First-principles data

Compound & Symmetry & System & Functional & Remark & Result & measured \\
\hline
Ba2HgPSb & #2 & neutral interstitial O atom, 30-atom cell & WC & - & calculated widest gap near the Fermi level 0.438 eV; calculated gap between filled and empty levels 0.438 eV & - \\
Co3Pd3Ni & #160 & (11-20)-oriented surface, 6.5 Å film & DFT (r2SCAN) & - & net magnetic moment 1.12 μB per atom & - \\
Ge5Se3S3 & #8 & - & DFT (LDA) & - & density of states within about 0.4 eV of the Fermi level 0.391 states/eV per atom & - \\
Co7Pt & #225 & - & PET-OMat-S (machine-learned potential) & - & shear modulus (Hill average) 94.13 GPa; Young's modulus (Hill average) 239.1 GPa; elastic constant C11 245.9 GPa; elastic constant C12 136.9 GPa; elastic constant C44 135.7 GPa; highest zone-centre vibration of the computed cell 263.9 cm⁻¹ & - \\
ordered Hf0.5Zr0.5N & #194 & (11-20)-oriented surface, 7.9 Å film & DFT (r2SCAN) & - & mean distance to the nearest neighbour 2.149 Å; distance between the film's outermost nuclei 6.281 Å; shortest distance between two atoms 2.101 Å & - \\
Co4CuAl5 & #123 & (110)-oriented surface, 8.0 Å film & DFT (PBEsol) & - & work function 4.90 eV & - \\
Fe2PdNi & #139 & - & DFT (r2SCAN) & - & calculated band gap 0.00 eV & - \\
ordered ThTlAuSe2.5S0.5 & #38 & - & PBE0 & - & calculated band gap 2.75 eV & - \\
TaNb5 & #216 & - & HISS & - & calculated band gap 0.00 eV & - \\
NiSe2 & - & Br replacing Se in a sheet, 5.56% Br & hybrid DFT (HSE06) & - & calculated widest gap near the Fermi level 0.305 eV; calculated gap between filled and empty levels 0.305 eV; net spin moment of the cell 1 μB; largest spin moment on one atom 0.858 μB & - \\
Sc4SbBi3 & #13 & (010)-oriented surface, 8.3 Å film & hybrid DFT (HSE06) & - & calculated band gap 0.00 eV & - \\
Ti3PtSi4 & #6 & neutral Ti vacancy (site 2 of 3), 32-atom cell & vdW-DF2 & - & density of states within about 0.4 eV of the Fermi level 0.592 states/eV per atom & - \\
stannite Ag2ZnSnS4 & - & Pt replacing Ag, 1 in 8 & N12 & doubtful: it includes the strain energy of another functional's geometry & substitution energy 1.36 eV & - \\
Mg4STe3 & Cm & - & r²SCAN0 & - & calculated band gap 3.60 eV & - \\
Nb4WC2N3 & P-6m2 & neutral W vacancy, 40-atom cell & DFT (r2SCAN) & - & mean outward shift of the defect site's first shell of neighbours 0.121 Å; largest shift of a host atom 0.190 Å & - \\
Pt6AgIn & #123 & neutral Pt-on-In antisite defect, 32-atom cell, from the pure elements & TM & doubtful: it includes the strain energy of another functional's geometry & formation energy 1.55 eV & - \\
SrPdAl3 & #107 & (100)-oriented surface, 13.0 Å film & optB86b-vdW & - & work function 3.93 eV & - \\
InAs & #136 & (001)-oriented surface, 6.5 Å film & rSCAN & - & ionization potential 5.12 eV & InAs (F-43m): ionisation energy = 5.3 eV (photoemission threshold) \\
In6TeSeF14 & #8 & - & HSE06+D3(BJ) & doubtful: it includes the strain energy of another functional's geometry & energy of mixing from In3SeF7 and In3TeF7 in the P3m1 structure 0.793 meV/atom & - \\
NaScS2 & R-3m & (11-20) surface, 5.6 Å film & hybrid DFT (HSE06) & - & calculated band gap 2.45 eV & - \\
NiCu2Al & P4/mmm & - & DFT (LDA) & doubtful: it includes the strain energy of another functional's geometry & formation energy -0.31 eV per atom & - \\
Nb2Cu & - & (101) film, about 8 Å thick, with Ag for the outermost Cu & DFT (PBEsol) & - & work function 4.31 eV & - \\
Sr3Zn2Sn4 & #12 & (110)-oriented surface, 8.7 Å film & BEEF-vdW & doubtful: it includes the strain energy of another functional's geometry & surface energy 0.56 J/m² & - \\
MgHf3Pd4 & P4/mmm & neutral Hf vacancy (site 3 of 3), 32-atom cell & DFT (r2SCAN) & - & mean outward shift of the defect site's first shell of neighbours 0.160 Å; largest shift of a host atom 0.166 Å & - \\